First-principles data

Formula; Case; Theory; Remark; Result
Ir(100) slab with a single Zn-for-Ir substitution at 1.8 Å depth; -; rev-vdW-DF2; the real surface reconstructs, unlike this one; "vertical offset of Zn above the highest atoms of the clean substrate -1.91 Å; deviation of the zinc atom from the regular lattice position 0.08 Å; distance from the zinc atom to its nearest iridium neighbor 2.67 Å; Zn Bader charge 0.63 e; largest host-lattice atomic displacement u_max 0.05 Å"
substitutional Zn at the Ti site 1.3 Å below the Al-terminated Al3Ti(110) surface; relaxed Zn position: off-site; rev-vdW-DF2; -; "vertical offset of Zn above the highest atoms of the clean substrate -0.14 Å; deviation of the zinc atom from the regular lattice position 1.11 Å; distance from the zinc atom to its nearest aluminum neighbor 2.69 Å; Zn Bader charge -0.55 e; largest host-lattice atomic displacement u_max 0.21 Å"
Zn in place of one Rh atom in the top plane of the Rh(100) surface; -; rev-vdW-DF2; -; "vertical offset of Zn above the highest atoms of the clean substrate 0.11 Å; deviation of the zinc atom from the regular lattice position 0.11 Å; distance from the zinc atom to its nearest rhodium neighbor 2.71 Å; Zn Bader charge 0.34 e; largest host-lattice atomic displacement u_max 0.02 Å"